First-principles data

formula & system & theory & remark & Hf 4f7/2 binding energy shift relative to the substrate peak [eV] \\
\hline
fluorinated (1̄11) surface of monoclinic HfO₂ with 18.3 F atoms per nm² & surface Hf atom (bonded to 4 F and 4 O; 2.2 Å below the adsorbate-free surface's top heavy atom) beside reacted AlMe3 (split into CH3Al (on F) and C2H6 (with no bond to the surface)), coverage 0.76 per nm² & HSE06 ΔSCF on r2SCAN+rVV10 geometries & its lab check passed, but had no case like this; the surface is metastable, as it has a lower form; other products may be lower; less sure, as electrons probably drifted into a level that the hole pulls down; less sure for a transition metal in a compound & 0.96 \\